Calculated properties

orthorhombic Ti5Ru [Cmmm]
functional: r²SCAN
largest Ru–ligand distance in the first coordination shell: 2.740 angstrom

orthorhombic NbRuIrCo [Pmmm], at p = 6 GPa
functional: r²SCAN
largest Ru–ligand distance in the first coordination shell: 2.686 angstrom
volume change: -1.948 %

orthorhombic TiRu2RhAl2 [Cmmm], under uniaxial strain of +2.4% in the [010] direction
functional: r²SCAN
largest Ru–ligand distance in the first coordination shell: 2.624 angstrom
mean strain normal to the load axis: -0.625 %

orthorhombic RuAl2 [Fddd]
functional: GGA-PBEsol
largest Ru–ligand distance in the first coordination shell: 2.718 angstrom

orthorhombic Sr2Ru4Si3Ge [Amm2], at p = 7.5 GPa
functional: r²SCAN
largest Ru–ligand distance in the first coordination shell: 2.425 angstrom
volume change: -7.418 %

monoclinic Mo2WRu3Ni6 [C2/m], under biaxial strain of -1.2% in the (001) plane
functional: r²SCAN
largest Ru–ligand distance in the first coordination shell: 2.624 angstrom
ε_zz (z normal to the (001) plane): 0.822 %

monoclinic C6Br4O6Ru2 [C2/m], at p = 2 GPa
functional: r²SCAN+D3(BJ)
largest Ru–ligand distance in the first coordination shell: 1.899 angstrom
volume change: -10.32 %

monoclinic Nb9Fe2Ru [C2/m], under biaxial strain of -1% in the (001) plane
functional: r²SCAN
largest Ru–ligand distance in the first coordination shell: 2.794 angstrom
ε_zz (z normal to the (001) plane): 1.022 %